crystal	space group	system	method	remark	result	experimental value
In₂ClI	No. 38	-	r²SCAN+rVV10	-	lowest optical phonon at the zone centre (negative if imaginary) -33.08 cm⁻¹	-
MnFe3	C2/m	+3% uniaxial strain along [001]	PET-OMat-S (machine-learned potential)	doubtful	energy relative to the unstrained cell 2.904 meV/atom; uniaxial stress, positive in tension 2.445 GPa	-
Ge2HfN4	R3m	-	PBEsol	-	density 8.016 g/cm³; mean distance to the nearest neighbour 1.983 Å; lattice constant a 6.020 Å; lattice constant c 15.04 Å; mean distance from the Hf site to its first shell of neighbours 2.098 Å	-
GaLiAs₂O₇	No. 5	-	HSE06	-	calculated smallest direct gap 4.779 eV	-
Li₃Ge	No. 225	-	PBEsol	-	density 2.658 g/cm³	-
In2ScGaO6	P-6m2	on the lattice of In2ScAlO6	r²SCAN	-	elastic constant C33 303.7 GPa; elastic constant C44 84.14 GPa; Poisson's ratio (Hill average) 0.339; longitudinal speed of sound in a polycrystal 6.989 km/s; transverse speed of sound in a polycrystal 3.448 km/s; elastic Debye temperature 505.4 K	-
NiPtGeSi	No. 4	ε_[100] = -2.25%, uniaxial	PBE	-	lattice constant a 4.835 Å; lattice constant b 4.627 Å; lattice constant c 5.241 Å; density 10.20 g/cm³; mean distance to the nearest neighbour 2.419 Å; shortest distance from Ni to its first shell of neighbours 2.408 Å	-
MoZrTi₂Si₄	No. 12	-	r²SCAN	-	density 5.189 g/cm³; mean distance to the nearest neighbour 2.517 Å; lattice constant a 14.14 Å; lattice constant b 3.605 Å; lattice constant c 4.973 Å; β of the conventional cell 93.29 °	-
SnTlCd₂Ti₁₂	No. 187	-	r²SCAN	-	energy of formation -0.1 eV per atom	-
Al7GaP4As4	Pmm2	-	PET-OMAD-S (machine-learned potential)	-	shear modulus (Hill average) 38.66 GPa; Young's modulus (Hill average) 99.08 GPa	-
V₃Si	No. 225	-	SevenNet-l3i5 (machine-learned potential)	-	lowest optical phonon at the zone centre (negative if imaginary) 186.3 cm⁻¹	-
AlCuAgPt	No. 47	(001) biaxial strain, ε = +1%	PBEsol	-	lattice constant a 3.614 Å; lattice constant b 3.909 Å; lattice constant c 4.039 Å; density 11.45 g/cm³; mean distance to the nearest neighbour 2.662 Å; shortest distance from Ag to its first shell of neighbours 2.662 Å	-
Zr₂BaSrO₆	No. 123	shear strain of +6.75% between the [001] and [100] directions	PET-MAD-S 1.6 (machine-learned potential)	-	energy relative to the unstrained cell 16.32 meV/atom; shear stress 5.372 GPa	-
SnMgSe₂	No. 99	-	LDA	without LO-TO splitting	top optical phonon 285 cm⁻¹	-
PbSnCs₄Cl₁₂	No. 123	-	PBEsol	-	energy of formation -1.5 eV per atom	-
SnGe5N8	F-43m	+1.6% uniaxial strain along [001]	PBE	doubtful	hole mass (harmonic mean over directions) 0.997 m_e	-
MgBr₂	-	nanosheet	PBE+D3(BJ)	-	calculated smallest direct gap 4.682 eV	-
EuCaSr₈Si₆	No. 87	-	PBE+U	-	energy of formation -0.4 eV per atom	-
Pd₂PtFe	No. 225	at a pressure of 6 GPa	PBEsol	-	lattice constant a 6.065 Å; density 13.81 g/cm³; mean distance to the nearest neighbour 2.626 Å; shortest distance from Fe to its first shell of neighbours 2.626 Å; longest distance from Fe to its first shell of neighbours 2.626 Å; change in volume -2.680 %	-
Sn2CGe	P3m1	-	rev-vdW-DF2	-	energy of formation 0.6 eV per atom	-
Al₃GaN₄	No. 12	(001) biaxial strain, ε = +1%	SevenNet-0+D3(BJ) (machine-learned potential)	-	energy relative to the unstrained cell 2.447 meV/atom; mean in-plane stress, positive in tension 3.863 GPa	-
rutile-type ZrO₂	-	-	PBEsol	without LO-TO splitting	top optical phonon 769 cm⁻¹	ZrO2 (monoclinic, P21/c): highest zone-centre phonon 757 cm⁻¹ (highest Raman-active mode, Raman spectroscopy)
LiAuTaCl6	R3	-3% uniaxial strain along [1-100]	rev-vdW-DF2	-	lattice constant c 17.51 Å; density 4.818 g/cm³; mean distance to the nearest neighbour 2.418 Å; shortest distance from Au to its first shell of neighbours 2.449 Å; longest distance from Au to its first shell of neighbours 2.552 Å; mean transverse strain 1.176 %	-
MgCd2ZnO4	P3m1	-	r²SCAN	-	volume 14 Å³ per atom	-